Compound  Space group  System  Functional  Remark  Result
MoP  P-6m2  free-standing 0.8 nm thick (0001) film, 5 atomic layers, both faces Mo-terminated, with 5.5 F atoms/nm² adsorbed in an ordered layer on the top face  PBEsol on rescaled r2SCAN geometries  this method missed its lab check on elements' work functions  average work function of the top and bottom surfaces 4.41 eV
NiSi₂ (nickel silicide)  Fm3̄m  freestanding 0.72 nm thick membrane with (100) surface orientation, made, 5-atomic-layer slab with two Si-terminated surfaces  r²SCAN  this method missed its lab check on elements' work functions  work function Φ 5.02 eV
an adlayer of OH on Si-terminated C49-TiSi2(021) (axes a < c < b)  -  1.36 nm² cell  rev-vdW-DF2  -  WF at 0.7 per nm² 4.74 eV; average QTAIM (Bader) charge per adsorbate at 0.7 nm⁻² -0.80 e; WF at 2.2 per nm² 4.33 eV; average QTAIM (Bader) charge per adsorbate at 2.2 nm⁻² -0.80 e; WF at 3.7 per nm² 3.83 eV; average QTAIM (Bader) charge per adsorbate at 3.7 nm⁻² -0.80 e
TiSi (titanium silicide)  Pnma  unsupported nanowire of diameter 0.85 nm with its axis along [010], made, wire stoichiometry Ti₇Si₇, 14 atoms in the 1D unit cell  RPBE on rescaled r2SCAN geometries  this method missed its lab check on elements' work functions  work function Φ 3.73 eV
initially clean cubic TaN(100) after adsorption of 1.3 F atoms per nm²  -  surface unit cell of 0.77 nm²  RPBE//r2SCAN+rVV10  the starting surface has a lower form  WF 3.56 eV; ΔWF vs. unmodified surface 0.62 eV
Rh  Fm3̄m  freestanding 0.88 nm thick membrane with (111) surface orientation, made, 4 monolayers  RPBE on rescaled r2SCAN geometries  this method missed its lab check on elements' work functions  work function Φ 4.94 eV
WC  P-6m2  free-standing 4.97 nm thick (0001) film, 35 atomic layers, both faces W-terminated  PBEsol on rescaled r2SCAN geometries  this method missed its lab check on elements' work functions  work function Φ 5.03 eV
O-covered TiN(111) (1 ML O in the sites the next N layer would occupy), 1/3 of the O carrying H  -  inhibitor layer of butylphosphonic acid (bound by BuPO3H2 → BuPO3H2*), surface cell area 1.62 nm², 0.6 molecules nm⁻²  r2SCAN+rVV10  -  electron work function 3.57 eV
initially clean Ni(100) after adsorption of 1.0 S atoms per nm²  -  surface unit cell of 0.96 nm²  RPBE//r2SCAN+rVV10  r2SCAN+rVV10 missed its lab check on level shifts  WF 4.86 eV; ΔWF vs. unmodified surface 0.08 eV
fully strained (unrelaxed in-plane) epitaxial Zn layer on Zr(0001)  -  1 ML film  r2SCAN+rVV10  the slab's magnetism may be an artefact  WF 3.76 eV; minimum interatomic distance between the first monolayer and substrate Zr 2.86 angstrom; surface-layer spin moment per atom, magnitude, from Hirshfeld analysis 0.16 Bohr magnetons
Cu  Fm3̄m  freestanding 3.03 nm thick membrane with (110) surface orientation, made, 24 monolayers  PBEsol on rescaled r2SCAN geometries  this method missed its lab check on elements' work functions  work function Φ 4.49 eV
pseudomorphic Hf on bare ZrN(100)  -  2 monolayers  r2SCAN+rVV10  -  WF 4.19 eV; minimum interatomic distance between the first monolayer and substrate N 2.23 angstrom; surface-layer spin moment per atom, magnitude, from Hirshfeld analysis 0.49 Bohr magnetons; d-band center of the topmost atomic layer (EF = 0) 1.76 eV
Ir-Al compound IrAl  Pm3̄m  unsupported nanowire of diameter 1.21 nm with its axis along [110], made, wire stoichiometry Al₁₈Ir₁₈, 36 atoms in the 1D unit cell  RPBE on rescaled r2SCAN geometries  this method missed its lab check on elements' work functions  work function Φ 4.45 eV
fully strained (unrelaxed in-plane) epitaxial W layer on Pt(100)  -  2 ML film  r2SCAN+rVV10  -  WF 4.87 eV; minimum interatomic distance between the first monolayer and substrate Pt 2.68 angstrom; Bader charge per atom in the first layer 0.64 e; surface-layer spin moment per atom, magnitude, from Hirshfeld analysis 0.00 Bohr magnetons; d-band center of the topmost atomic layer (EF = 0) 0.05 eV
an adlayer of CN on Si-terminated IrSi(011) (axes b < a < c)  -  1.57 nm² cell  rev-vdW-DF2  -  WF at 10.2 per nm² 9.16 eV; average QTAIM (Bader) charge per adsorbate at 10.2 nm⁻² -0.56 e
adlayer of atomic F on Ni-terminated δ-Ni₂Si(100) (axes b < a < c)  -  1.05 nm² surface supercell  rev-vdW-DF2  -  WF at 1.0 per nm² 5.14 eV; average QTAIM (Bader) charge per adsorbate at 1.0 nm⁻² -0.86 e; WF at 3.8 per nm² 5.76 eV; average QTAIM (Bader) charge per adsorbate at 3.8 nm⁻² -0.84 e
Ir(211) bearing an acac adlayer  -  1.09 nm² cell, acac: acetylacetonate  rev-vdW-DF2  -  WF at 0.9 per nm² 4.44 eV; average QTAIM (Bader) charge per adsorbate at 0.9 nm⁻² -0.51 e; WF at 1.8 per nm² 3.86 eV; average QTAIM (Bader) charge per adsorbate at 1.8 nm⁻² -0.57 e; WF at 2.7 per nm² 4.12 eV; average QTAIM (Bader) charge per adsorbate at 2.7 nm⁻² -0.50 e
Os grown pseudomorphically on clean WC(0001) with W termination  -  1 ML film  r2SCAN+rVV10  -  WF 4.55 eV; minimum interatomic distance between the first monolayer and substrate W 2.63 angstrom; Bader charge per atom in the first layer -0.48 e; surface-layer spin moment per atom, magnitude, from Hirshfeld analysis 0.00 Bohr magnetons; d-band center of the topmost atomic layer (EF = 0) -0.97 eV
CH₃ on Mo(111)  -  1.2 nm² surface supercell  rev-vdW-DF2  -  WF at 7.5 per nm² 3.88 eV; average QTAIM (Bader) charge per adsorbate at 7.5 nm⁻² -0.49 e; WF at 9.2 per nm² 4.30 eV; average QTAIM (Bader) charge per adsorbate at 9.2 nm⁻² -0.45 e; WF at 10.0 per nm² 4.35 eV; average QTAIM (Bader) charge per adsorbate at 10.0 nm⁻² -0.44 e
pseudomorphic Ni on Co(0001)  -  1 monolayer  r2SCAN+rVV10  -  WF 4.77 eV; minimum interatomic distance between the first monolayer and substrate Co 2.44 angstrom; Bader charge per atom in the first layer -0.09 e; surface-layer spin moment per atom, magnitude, from Hirshfeld analysis 0.82 Bohr magnetons; d-band center of the topmost atomic layer (EF = 0) -1.92 eV
adsorbed layer of atomic phosphorus on NiSi(010) (Ni/Si-terminated, cell axes b < a < c)  -  1.16 nm² surface supercell  rev-vdW-DF2  -  WF at 0.9 per nm² 5.05 eV; average QTAIM (Bader) charge per adsorbate at 0.9 nm⁻² -0.88 e; WF at 3.5 per nm² 5.11 eV; average QTAIM (Bader) charge per adsorbate at 3.5 nm⁻² -0.88 e; WF at 5.2 per nm² 5.13 eV; average QTAIM (Bader) charge per adsorbate at 5.2 nm⁻² -0.64 e
Ni-Al compound NiAl  Pm3̄m  freestanding 0.74 nm thick membrane with (111) surface orientation, made, 9-atomic-layer slab, Al termination on both surfaces, ordered F overlayer adsorbed on the upper one at a coverage of 7.1 atoms/nm²  PBEsol on rescaled r2SCAN geometries  this method missed its lab check on elements' work functions  average work function of the top and bottom surfaces 5.72 eV
Pt  Fm3̄m  freestanding 0.42 nm thick membrane with (110) surface orientation, made, 3 monolayers  PBEsol  this method missed its lab check on elements' work functions  work function Φ 5.30 eV
atomic scandium adsorbed as a layer on Al/Sc-terminated Al₃Sc(111)  -  1.16 nm² surface supercell  rev-vdW-DF2  lies above a mixture of thinner and denser layers in rev-vdW-DF2; the program warned about an electronic state  WF at 3.4 per nm² 3.30 eV; average QTAIM (Bader) charge per adsorbate at 3.4 nm⁻² 0.68 e; WF at 5.2 per nm² 3.26 eV; average QTAIM (Bader) charge per adsorbate at 5.2 nm⁻² 0.66 e
fully strained (unrelaxed in-plane) epitaxial W layer on Mg(0001)  -  3 ML film  r2SCAN+rVV10  -  WF 4.69 eV; minimum interatomic distance between the first monolayer and substrate Mg 2.91 angstrom; surface-layer spin moment per atom, magnitude, from Hirshfeld analysis 0.00 Bohr magnetons; d-band center of the topmost atomic layer (EF = 0) 0.29 eV
pseudomorphic Hf film on TiN(111), with the next N layer fully replaced by O  -  3 ML film  r2SCAN+rVV10  an idealized termination  WF 4.67 eV; minimum interatomic distance between the first monolayer and substrate O 2.30 angstrom; surface-layer spin moment per atom, magnitude, from Hirshfeld analysis 0.45 Bohr magnetons; d-band center of the topmost atomic layer (EF = 0) 1.79 eV
SiF on W(110)  -  1.14 nm² surface supercell  rev-vdW-DF2  the program warned about an electronic state  WF at 13.2 per nm² 6.44 eV; average QTAIM (Bader) charge per adsorbate at 13.2 nm⁻² -0.09 e
fully strained (unrelaxed in-plane) epitaxial Ti layer on Ir(110)  -  3 ML film  r2SCAN+rVV10  -  WF 3.39 eV; minimum interatomic distance between the first monolayer and substrate Ir 2.66 angstrom; surface-layer spin moment per atom, magnitude, from Hirshfeld analysis 0.43 Bohr magnetons; d-band center of the topmost atomic layer (EF = 0) 1.22 eV
NH₂(ads) layer on HfSi(210) (Si-term., b < c < a)  -  1.07 nm² surface supercell  rev-vdW-DF2  lies above a mixture of thinner and denser layers in rev-vdW-DF2  WF at 14.0 per nm² 3.01 eV; average QTAIM (Bader) charge per adsorbate at 14.0 nm⁻² -0.63 e
pseudomorphic Ru on bare MgO(100)  -  1 monolayer  r2SCAN+rVV10  -  WF 4.89 eV; minimum interatomic distance between the first monolayer and substrate O 2.31 angstrom; Bader charge per atom in the first layer -0.10 e; surface-layer spin moment per atom, magnitude, from Hirshfeld analysis 2.58 Bohr magnetons; d-band center of the topmost atomic layer (EF = 0) -0.89 eV
Ru  P6₃/mmc  freestanding 0.7 nm thick membrane with (101̄0) surface orientation, made, 6-layer slab, Ru-terminated on both sides with an as-cut outer interlayer spacing of 0.78 Å, ordered Cl adlayer on the top surface at 8.7 atoms/nm²  RPBE on rescaled r2SCAN geometries  this method missed its lab check on elements' work functions  average work function of the top and bottom surfaces 4.88 eV
initially clean Al(111) after adsorption of 14.5 H atoms per nm²  -  surface unit cell of 0.83 nm²  rev-vdW-DF2//r2SCAN+rVV10  a rebuilt layer, which a real surface needn't reach; r2SCAN+rVV10 missed its lab check on level shifts  WF 4.49 eV; ΔWF vs. unmodified surface 0.25 eV